{"compound": "breakdown of CH3CCCCH2 already adsorbed on Al/Rh-terminated RhAl(110) into CH3CC* and CH2C*", "method": "harmonic transition-state theory on rev-vdW-DF2", "remark": "this method missed its lab check on barriers", "lg(k_fwd/s⁻¹) at 200 °C": -0.5, "lg(k_fwd/s⁻¹) at 300 °C": 2.0, "lg(k_fwd/s⁻¹) at 400 °C": 3.7, "log10 of the site-normalized backward rate constant in s⁻¹ at unit coverages, 300 °C": 4.3}
{"compound": "single Pd atom on suspended single-layer InSe with one V_Se in the top face", "method": "r2SCAN+rVV10", "remark": "this method missed its lab check", "maximum binding energy over all sites, relative to the free atom (positive = bound) [eV]": 5.27, "ETS (through-sheet penetration, free atom = 0) [eV]": -3.01, "relative energy of the deepest site (zero: Pd atom in its bulk) [eV]": -0.83, "energy change on moving one Pd atom from the bulk to the transition state for crossing the sheet [eV]": 1.43}
{"compound": "RuAl", "space_group": "Pm-3m", "system": "freestanding nanowire (growth direction [111], diameter 0.96 nm), 28 atoms per unit cell, composition Al14Ru14", "method": "PBEsol on rescaled r2SCAN geometries", "remark": "this method missed its lab check on elements' work functions", "work function [eV]": 4.58}
{"compound": "bare Ru(0001)", "system": "band of the symmetric Mo-O stretch of O bonded to Mo and Ru (one mode per cell) at the reacting site after the step MoO2Cl2 → MoO2Cl* + Cl*, 1.0 nm² cell", "method": "PBEsol", "remark": "such values missed their lab check in r2SCAN+rVV10; the product may have lower forms", "wave number (harmonic) [1/cm]": 774}
{"compound": "(001)-oriented Ni2Si surface", "space_group": "Pnma", "system": "outer planes as cut: Ni/Si/Ni/Ni at depths of 0.0/0.6/1.0/1.9 Å, axes: 5.0 × 3.7 × 7.0 Å", "method": "optB88-vdW//rev-vdW-DF2", "remark": "not checked against measurements", "surface energy σ [J/m^2]": 2.04}
{"compound": "Au substitutional at the Mo site of freestanding single-layer 2H-MoTe2", "method": "HSE06", "most stable charge state for EF at midgap [e]": 0.00, "highest accessible stable charge state q [e]": 1, "lowest thermodynamically stable charge state [e]": -1}
{"compound": "amorphous In-Ga oxide (In:Ga = 3:1)", "system": "O atom (of a hydroxyl; neighbours In at 2.18 Å (which has 5 O), In at 2.25 Å (5 O), In at 2.29 Å (6 O); H at 1.007 Å; 1.01 Å from the defect) at interstitial H (charge +1; as a hydroxyl; nearest metals In at 2.5 Å, In at 2.7 Å, In at 2.7 Å, Ga at 2.8 Å and Ga at 2.9 Å)", "method": "LAK with a full core hole on r2SCAN geometries", "remark": "such values missed their lab check; a learned potential made the glass; includes a lasting rearrangement of the glass", "shift in the O K-edge absorption threshold with respect to the same atom without the defect [eV]": 2.00, "defect-induced shift of the same atom's O K-edge absorption centroid [eV]": 1.51}
{"compound": "pair of neutral Sc and Sb atoms in vacuum", "system": "μ < 0 if Sb is δ−, lowest-energy electronic solution found", "method": "scalar-relativistic r2SCAN", "dipole moment at R = 2 Å [D]": -4.60, "dipole moment at R = 2.2 Å [D]": -5.71, "dipole moment at R = 2.4 Å [D]": -6.34}